Computed values

According to HSE06, monoclinic Sn3Zn2SeSTe3 [Cm] has a formation energy of -0.4 eV/atom.